Calculated properties

| Formula | Space group | System | Theory | Remark | Result |
|---|---|---|---|---|---|
| Ir7Al3 | C2/m | - | MACE-MPA-0 (machine-learned potential) | - | lowest Γ-point phonon frequency excluding acoustic modes (imaginary reported as negative) 69.42 1/cm |
| C14H10N2 | P21/c | at 1 GPa | rVV10 | - | lowest Γ-point phonon frequency excluding acoustic modes (imaginary reported as negative) 61.01 1/cm |
| LiH$_{3}$NBr | P2$_{1}$ | - | rev-vdW-DF2 | doubtful: the cell may not be fully relaxed | lowest Γ-point phonon frequency excluding acoustic modes (imaginary reported as negative) -56.32 1/cm |
| SnPd2SeS2 | C2/m | - | PET-OMat-S (machine-learned potential) | - | lowest Γ-point phonon frequency excluding acoustic modes (imaginary reported as negative) 55.96 1/cm |
| KScTe$_{2}$ | R$\bar{3}$m | - | LDA | - | lowest Γ-point phonon frequency excluding acoustic modes (imaginary reported as negative) 96.26 1/cm |
| H$_{8}$NC$_{3}$Cl | P2$_{1}$/c | uniaxial strain ε = -1.2% along [010] | r2SCAN | - | lowest Γ-point phonon frequency excluding acoustic modes (imaginary reported as negative) 34.18 1/cm; mean electronic dielectric constant ε$_{∞}$ 2.453; n$_{∞}$ (orientational average) 1.566 |
| Ni$_{5}$PdAl$_{2}$ | I4/mmm | - | EAM (force field) | - | lowest Γ-point phonon frequency excluding acoustic modes (imaginary reported as negative) 61.62 1/cm |
| Mn$_{2}$Fe$_{4}$SiGe | P4/mmm | - | r2SCAN | doubtful: it relaxed to a cell whose proportions differ from the given one's by over 8% | lowest Γ-point phonon frequency excluding acoustic modes (imaginary reported as negative) 80.36 1/cm |
| Ba$_{3}$Ga$_{4}$Ge$_{2}$ | C2/m | - | SevenNet-l3i5 (machine-learned potential) | - | lowest Γ-point phonon frequency excluding acoustic modes (imaginary reported as negative) 20.96 1/cm |
| Sr2MgSn3 | Cm | - | PBEsol | - | lowest Γ-point phonon frequency excluding acoustic modes (imaginary reported as negative) 65.18 1/cm |
| C$_{5}$H$_{4}$P$_{2}$O$_{3}$Se$_{2}$ | P$\bar{1}$ | - | rVV10 | doubtful: the cell isn't fully relaxed | lowest Γ-point phonon frequency excluding acoustic modes (imaginary reported as negative) 23.55 1/cm |
| Ga$_{2}$Al$_{2}$N$_{3}$Sb | Cm | - | LDA | - | lowest Γ-point phonon frequency excluding acoustic modes (imaginary reported as negative) 63.05 1/cm |
| V$_{2}$SiN$_{2}$S$_{2}$ | P$\bar{6}$m2 | - | PET-MAD-S 1.6 (machine-learned potential) | - | lowest Γ-point phonon frequency excluding acoustic modes (imaginary reported as negative) 125.5 1/cm |
| In$_{5}$GaSe$_{8}$ | I$\bar{4}$ | - | MACE-MPA-0 (machine-learned potential) | - | lowest Γ-point phonon frequency excluding acoustic modes (imaginary reported as negative) 28.87 1/cm |
| ZrAu$_{4}$ | I4/m | - | HSE06 | - | lowest Γ-point phonon frequency excluding acoustic modes (imaginary reported as negative) 76.88 1/cm |
| MoRuCoAl | Pmmm | - | HSE06 | - | lowest Γ-point phonon frequency excluding acoustic modes (imaginary reported as negative) 127.8 1/cm |
| BaEu$_{4}$Y$_{4}$ | I4/mmm | - | PET-OMat-S (machine-learned potential) | - | lowest Γ-point phonon frequency excluding acoustic modes (imaginary reported as negative) 56.37 1/cm |
| Sc5Hf3O8 | R-3m | - | PBEsol | - | lowest Γ-point phonon frequency excluding acoustic modes (imaginary reported as negative) -102.3 1/cm |
| high-pressure UO$_{3}$ | - | +1.8% [100]/[010] shear strain | r2SCAN | - | lowest Γ-point phonon frequency excluding acoustic modes (imaginary reported as negative) 64.85 1/cm; mean electronic dielectric constant ε$_{∞}$ 5.787; n$_{∞}$ (orientational average) 2.406 |
| In$_{4}$GaSb$_{5}$ | R$\bar{3}$m | - | MACE-MPA-0 (machine-learned potential) | - | lowest Γ-point phonon frequency excluding acoustic modes (imaginary reported as negative) 35.60 1/cm |
| Cu$_{2}$NiSn | R3m | - | PET-OMat-S (machine-learned potential) | - | lowest Γ-point phonon frequency excluding acoustic modes (imaginary reported as negative) 43.20 1/cm |
| rhombohedral RbLaS₂ | R3̄m | - | PBEsol | - | lowest Γ-point phonon frequency excluding acoustic modes (imaginary reported as negative) 68.92 1/cm; mean electronic dielectric constant ε$_{∞}$ 4.825; n$_{∞}$ (orientational average) 2.196; birefringence n$_{∥}$ − n$_{⊥}$ relative to the optic axis -0.273 |
| La3Au2Pb4 | C2/m | - | PBEsol | - | lowest Γ-point phonon frequency excluding acoustic modes (imaginary reported as negative) 27.18 1/cm |
| TaTiPt$_{10}$ | Pmmm | - | SevenNet-0 (machine-learned potential) | - | lowest Γ-point phonon frequency excluding acoustic modes (imaginary reported as negative) 20.40 1/cm |